{"formula": "ordered AlSb0.5As0.5", "sg": "P-4m2", "case": "Sn_As, substituted fraction x = 1/8", "xc": "DFT-PBEsol", "remark": "doubtful", "energy of substitution [eV]": 1.7}
{"formula": "FeB-type TiSi", "sg": "Pnma", "case": "Ga substituting for Si, 1 in 16", "xc": "SevenNet-l3i5 (machine-learned potential)", "energy of substitution [eV]": 0.7}
{"formula": "Al2CTe", "sg": "R3m", "case": "Si substituting for Al (4-fold site), 1 in 32", "xc": "DFT-PBEsol", "energy of substitution [eV]": 0.8}
{"formula": "Al2S3", "sg": "Cc", "case": "Cl substituting for S (site 3 of 3), 1 in 18", "xc": "PET-OMat-S (machine-learned potential)", "energy of substitution [eV]": -0.1}
{"formula": "InGa3Se3S", "sg": "P3m1", "case": "As_Se (site 1 of 3), substituted fraction x = 1/12", "xc": "r2SCAN+D4", "energy of substitution [eV]": 1.6}
{"formula": "Zr3STe5", "sg": "P3m1", "case": "Se_Te (site 4 of 5), substituted fraction x = 1/20", "xc": "r2SCAN+rVV10", "remark": "doubtful: it includes the strain energy of another functional's geometry", "energy of substitution [eV]": -0.8}
{"formula": "Bi2Sb2SeTe5", "case": "Sn_Sb in a sheet, substituted fraction x = 1/4", "xc": "PBEsol+D3(BJ)", "remark": "doubtful: it includes the strain energy of another functional's geometry", "energy of substitution [eV]": 0.0}
{"formula": "ordered W0.5Mo0.5Te2", "sg": "Pm", "case": "Bi_Te (site 4 of 8), substituted fraction x = 1/16", "xc": "DFT-PBE", "remark": "doubtful: it includes the strain energy of another functional's geometry", "energy of substitution [eV]": 1.1}
{"formula": "WMoS4", "sg": "P-6m2", "case": "V substituting for W, 1 in 4", "xc": "PET-OMat-S+D3(BJ) (machine-learned potential)", "energy of substitution [eV]": -0.3}
{"formula": "RbOs2O6", "sg": "I41/amd", "case": "Bi substituting for Os, 1 in 8", "xc": "DFT-PBEsol", "remark": "doubtful", "energy of substitution [eV]": 1.1}
{"formula": "NaLiNb2O6", "sg": "R3", "case": "Hg_Na, substituted fraction x = 1/4", "xc": "DFT-PBEsol", "energy of substitution [eV]": 4.6}
{"formula": "monoclinic KO3Cl", "case": "Se_Cl, substituted fraction x = 1/8", "xc": "DFT-r2SCAN", "energy of substitution [eV]": -1.5}
{"formula": "HgReO3", "sg": "Pm-3m", "case": "In substituting for Re, 1 in 8", "xc": "PET-OMAD-S (machine-learned potential)", "energy of substitution [eV]": 0.0}
{"formula": "yttrium nitride", "sg": "P63/mmc", "case": "C_N, substituted fraction x = 1/24", "xc": "MACE-MPA-0 (machine-learned potential)", "energy of substitution [eV]": 3.9}
{"formula": "CaF2-type cobalt disilicide", "case": "Cu_Co, substituted fraction x = 1/8", "xc": "AM05", "energy of substitution [eV]": 1.5}
{"formula": "ordered Ni2Ge0.25Si0.75", "sg": "Pm", "case": "Ti_Ni (site 5 of 8), substituted fraction x = 1/16", "xc": "DFT-PBEsol", "energy of substitution [eV]": 0.5}
{"formula": "cadmium sulfide", "sg": "I-4m2", "case": "As_S, doped at 1 in 16, biaxially strained by -0.5% in the (001) plane", "xc": "PBE+D3", "remark": "doubtful: it includes the strain energy of another functional's geometry", "energy of substitution [eV]": 2.5}
{"formula": "TiSn3S7Se", "sg": "Cm", "case": "Al_Sn (next to 6 S), substituted fraction x = 1/6", "xc": "DFT-r2SCAN", "energy of substitution [eV]": -0.8}
{"formula": "Cd5BeS3Se3", "sg": "P3m1", "case": "P_S (site 1 of 3), substituted fraction x = 1/12", "xc": "DFT-PBEsol", "energy of substitution [eV]": 2.2}
{"formula": "ordered Mo0.5W0.5Se2", "sg": "P-6m2", "case": "S_Se (next to 3 Mo), substituted fraction x = 1/16", "xc": "MACE-MPA-0+D3(BJ) (machine-learned potential)", "energy of substitution [eV]": -0.4}
{"formula": "niobium phosphide", "sg": "I41md", "case": "Se_P, doped at 1 in 18, biaxially strained by -2% in the (001) plane", "xc": "DFT-PBE", "remark": "doubtful", "energy of substitution [eV]": 0.6}
{"formula": "InAlPAs", "sg": "Pmm2", "case": "Te_P, substituted fraction x = 1/8", "xc": "RPBE", "remark": "doubtful: it includes the strain energy of another functional's geometry", "energy of substitution [eV]": 1.2}
{"formula": "ordered GaSe0.5S0.5", "sg": "P3m1", "case": "Br_Se (site 2 of 2), substituted fraction x = 1/8", "xc": "PBEsol+D3(BJ)", "remark": "doubtful: it includes the strain energy of another functional's geometry", "energy of substitution [eV]": 0.6}
{"formula": "Ga3PAsSb", "sg": "P3m1", "case": "Bi_Sb, substituted fraction x = 1/4", "xc": "DFT-PBE", "remark": "doubtful: it includes the strain energy of another functional's geometry", "energy of substitution [eV]": 0.6}
{"formula": "KBa2AsBr2", "sg": "Amm2", "case": "Ca_Ba, substituted fraction x = 1/8", "xc": "DFT-PBEsol", "remark": "doubtful: it includes the strain energy of another functional's geometry", "energy of substitution [eV]": 0.3}
{"formula": "TaSiC2", "sg": "P3m1", "case": "Al_Si (site 2 of 3), substituted fraction x = 1/12", "xc": "PET-MAD-S 1.6 (machine-learned potential)", "energy of substitution [eV]": 0.0}
{"formula": "dolomite-type MgCdC2O6", "case": "Li_Mg, substituted fraction x = 1/4", "xc": "DFT-PBEsol", "remark": "doubtful: it includes the strain energy of another functional's geometry", "energy of substitution [eV]": 3.5}
{"formula": "NbWS2Te2", "sg": "P-6m2", "case": "Ga_W, substituted fraction x = 1/4", "xc": "SevenNet-0 (machine-learned potential)", "remark": "doubtful: it includes the strain energy of another functional's geometry", "energy of substitution [eV]": 0.7}
{"formula": "lead fluoride", "sg": "R-3m", "case": "Se_F, doped at 1 in 16, biaxially strained by -3% in the (111) plane", "xc": "DFT-PBE", "remark": "doubtful: it includes the strain energy of another functional's geometry", "energy of substitution [eV]": 5.4}
{"formula": "LiMgPdHg", "sg": "F-43m", "case": "Au_Hg, substituted fraction x = 1/8", "xc": "PET-OMAD-S (machine-learned potential)", "energy of substitution [eV]": -0.1}
{"formula": "ordered Ge1.5Si1.5N4", "sg": "Cc", "case": "S_N (site 4 of 8), substituted fraction x = 1/16", "xc": "DFT-r2SCAN", "remark": "doubtful: it includes the strain energy of another functional's geometry", "energy of substitution [eV]": 4.8}
{"formula": "molybdenum mononitride", "sg": "P63/mmc", "case": "P_N, substituted fraction x = 1/16", "xc": "DFT-PBEsol", "energy of substitution [eV]": 2.0}